First-principles data

PBE predicts that the (100) surface of Rb2S3 [Cmc21] (11.3 Å film) has a theoretical band gap of 1.4 eV. SevenNet-0 (machine-learned potential) gives Cd8Se3STe4 [P3m1] a ΘD (elastic) of 139.8 K. HSE03 predicts that HfTi3O8 [No. 71] has a theoretical maximum bandgap in the neighbourhood of the Fermi energy of 3.195 eV and a theoretical occupied-unoccupied gap of 3.195 eV. r2SCAN gives the (100) face of tin antimonide (SnSb) [No. 119] (8.9 Å slab) a WF of 4.4 eV. PBEsol predicts that LuZrAu4 [No. 12] (remark: doubtful: it includes the strain energy of another functional's geometry) has a formation enthalpy of -0.8 eV/atom. PBE predicts that an In2Ga2AlAs5(11-20) slab [No. 160] (8.4 Å slab) has a conduction band minimum below the vacuum level of 4.0 eV. PBE predicts that Ni6MnO8 [R-3m] has a lattice parameter a of 5.926 Å and a cell parameter along the c axis of 14.31 Å. PET-OMat-S (machine-learned potential) predicts that Sc2InGa3Al6P12 [No. 1] has an average volume per atom of 22 Å^3/atom.